## SbSn5Te4 (#166)
r2SCAN+rVV10 results
middle principal plasma frequency normalised by the highest: 0.96
flat-surface solar absorptance: 30 %
visible light transmittance of a film 200 nm thick: 0.00 %
plasmonic FOM (−Re ε/Im ε) at 555 nm: 0.61
optical reflectance for 555 nm light: 71 %
555 nm reflectivity contrast between light polarizations: 1 points

## Na13Cd2 (P-1)
r2SCAN+rVV10 results
middle principal plasma frequency normalised by the highest: 0.97
flat-surface solar absorptance: 11 %
visible light transmittance of a film 10 nm thick: 68 %
plasmonic FOM (−Re ε/Im ε) at 633 nm: 5.08
optical reflectance for 633 nm light: 90 %
633 nm reflectivity contrast between light polarizations: 1 points

## GeSr4Zn3 (#25)
r2SCAN results
middle principal plasma frequency normalised by the highest: 0.84
flat-surface solar absorptance: 45 %
visible light transmittance of a film 200 nm thick: 0.00 %
plasmonic FOM (−Re ε/Im ε) at 555 nm: 0.25
optical reflectance for 555 nm light: 45 %
555 nm reflectivity contrast between light polarizations: 22 points

## C2CoY (#38)
r2SCAN results
middle principal plasma frequency normalised by the highest: 0.91
flat-surface solar absorptance: 56 %
visible light transmittance of a film 200 nm thick: 0.00 %
plasmonic FOM (−Re ε/Im ε) at 555 nm: 0.00
optical reflectance for 555 nm light: 34 %
555 nm reflectivity contrast between light polarizations: 25 points